First-principles data

With DFT-r2SCAN, we obtain for calcium nickel germanide (CaNiGe) in P4/nmm, no. 129 a bulk modulus of 66 GPa.
Calculations on BaLa2Fe2O7 in I4/mmm with DFT-r2SCAN yield a bulk modulus of 159 GPa.
With DFT-r2SCAN, we obtain for Na6Si2Se7 in C2/c, no. 15 a bulk modulus of 23 GPa.
With r2SCAN+rVV10, we obtain for In4Se3S2 in C2/m a bulk modulus of 49 GPa.
Calculations on calcium palladium antimonide (Ca5Pd2Sb) in I4/mcm, no. 140 with DFT-r2SCAN yield a bulk modulus of 40 GPa.
Calculations on magnesium vanadium oxide (Mg4VO5) in I4/m, no. 87 with r2SCAN+U+rVV10 yield a bulk modulus of 174 GPa.
Calculations on Ge2Te3 in P-31m, no. 162 with r2SCAN+D4 yield a bulk modulus of 29 GPa.
With r2SCAN+U, we obtain for calcium cobalt vanadium oxide (Ca3Co16VO32) in P1, no. 1 a bulk modulus of 109 GPa.